{"compound": "aqueous conversion of [Hf(C6H5O7)(OH)2(H2O)2]⁻ (capped octahedral, singlet, ligand bound by 1 alcohol O and 2 carboxyl O, protonated at carboxyl O) to [Hf(C6H6O7)(OH)3(H2O)]⁻ (octahedral, singlet, ligand bound by 1 alcohol O and 1 carboxyl O, protonated at carboxyl O ×2)", "system": "balanced by liquid water; ligand, in any protonation state: citrate", "method": "ωB97M-V/SMD//B3LYP-D4 with no outer waters", "remark": "not checked against measurements", "standard Gibbs free energy change at 25 °C [kJ/mol]": 6.5}
{"compound": "isolated Al2O3(100) slab of 6 cation layers built from the θ phase (C2/m)", "system": "indexed on a 11.8 × 2.9 × 5.6 Å cell, 2×1 cell, with 1 H2O taken up on each face per 33 Å² cell", "method": "r2SCAN+rVV10", "remark": "not checked against measurements; sensitive to the arrangement of H", "absolute difference in E_vac between the top and bottom surfaces [eV]": 0.01, "change in ionization potential relative to the bare film (from the bulk VBM, averaged over both surfaces) [eV]": -1.26}
{"compound": "layered hexagonal (held flat) AlN with Sc on 8.33% of the cation sites", "system": "clamped to the wurtzite phase's (0001) plane at +1% biaxial strain, one quasi-random Al44Sc4N48 cell", "method": "DFT-r2SCAN", "remark": "not checked against measurements", "energy referenced to the wurtzite film [meV per formula unit]": 311.4}
{"compound": "sodium platinum germanide (Na3Pt4Ge4)", "space_group": "I-43m, #217", "system": "r2SCAN structure", "method": "DFT-r2SCAN", "product of bulk resistivity and electron mean free path, ρ₀λ, for constant mean free path [×10⁻¹⁶ Ω m²]": 24.7}
{"compound": "amorphous InGaZnO4 (cooled at 3 K/ps)", "system": "defect-free", "method": "r2SCAN with semicore states", "remark": "such values missed their lab check, which had only other elements; a learned potential made the glass", "¹¹⁵In ⟨abs(C_Q)⟩ (mean over 7 quenched cells) [MHz]": 225, "average magnitude of the ¹¹⁵In quadrupole coupling constant C_Q, lowest of 7 melt-quenched structures [MHz]": 196, "average absolute indium-115 quadrupole coupling constant C_Q (largest of 7 quenched samples) [MHz]": 247, "scatter (1σ) of the mean size of the quadrupole coupling C_Q of ¹¹⁵In (over 7 quenched samples) [MHz]": 15}
{"compound": "bixbyite dysprosium(III) oxide", "system": "indium substituting for dysprosium, on the 8a site with 6 O neighbours at a mean 2.28 Å", "method": "DD-RSH-CAM", "remark": "this charge state isn't settled", "distance between In and its nearest neighbor O in the +2 charge state [Å]": 2.07, "In dopant offset from the lattice site at q = +2 [Å]": 0.35, "distance between In and its nearest neighbor O in the +1 charge state [Å]": 2.12, "In dopant offset from the lattice site at q = +1 [Å]": 0.14, "distance between In and its nearest neighbor O in the 0 charge state [Å]": 2.20, "In dopant offset from the lattice site at q = 0 [Å]": 0.00}
{"compound": "alpha-cristobalite SiO2 (101) surface bearing 4.9 F per square nanometre", "system": "reaction Si* + F* + SiCl4(g) → SiCl* + SiFCl3(g) at a top Si atom (originally bonded to 3 O and 1 F), 1.63 nm² cell", "method": "HSE06-D3(BJ)//r2SCAN+rVV10", "remark": "not checked against measurements", "reaction energy of the ligand's uptake [eV]": -0.02}
{"compound": "titanium mononitride (TiN)", "space_group": "Fm-3m, #225", "system": "in biaxial tension in (100), equal strains in the plane, free along its normal", "method": "DFT-r2SCAN", "remark": "past the first instability in r2SCAN", "strain energy E_s at biaxial strain ε = 6% [meV atom⁻¹]": 117.8, "strain energy E_s at biaxial strain ε = 8% [meV atom⁻¹]": 194.0, "strain energy E_s at biaxial strain ε = 10% [meV atom⁻¹]": 281.4, "strain energy E_s at biaxial strain ε = 12% [meV atom⁻¹]": 377.4, "strain energy E_s at biaxial strain ε = 14% [meV atom⁻¹]": 478.8, "strain energy E_s at biaxial strain ε = 16% [meV atom⁻¹]": 582.9}
{"compound": "isolated neutral Pd–W diatomic system", "system": "lowest electronic state found", "method": "scalar-relativistic r2SCAN", "ε_HOMO(R = 0.4 Å) [eV]": -4.60, "ε_HOMO(R = 0.45 Å) [eV]": -4.11, "ε_HOMO(R = 0.5 Å) [eV]": -3.40, "ε_HOMO(R = 0.6 Å) [eV]": -4.35, "ε_HOMO(R = 0.7 Å) [eV]": -4.46, "ε_HOMO(R = 0.8 Å) [eV]": -4.54}
{"compound": "H2 adsorbed on the mixed aluminum/nickel-terminated (110) face of NiAl already covered with 7.5 chlorine atoms per square nanometer", "system": "0.94 nm² cell", "method": "rev-vdW-DF2", "remark": "this method missed its lab check on clean surfaces; it binds differently on the clean surface", "change in E_ads with respect to the pristine surface (positive = less strongly bound) [eV]": -0.16}
{"compound": "monoclinic hafnium dioxide", "space_group": "P21/c, #14", "system": "nitrogen substituting for oxygen, threefold O site, charge -1, no free-carrier scattering, 1e20 defects/cm³, averaged over directions", "method": "HSE06 (partly with r2SCAN force constants) + T-matrix and Boltzmann transport", "remark": "the same calculation in r2SCAN missed its lab check on dopants that give free carriers; the defect's scattering is probably a little low; the host's anharmonic force constants fit less well than usual", "phonon thermal conductivity at 300 K with defect-induced force-constant changes but no mass difference [W/m-K]": 12.7}
{"compound": "electron-induced fragmentation of a free Zn(SH) molecule into a singly charged zinc cation, neutral SH and 2 outgoing electrons", "method": "CCSD(T)//ωB97X-D3(BJ)", "remark": "not checked against measurements", "thermochemical threshold at 0 K [eV]": 10.59}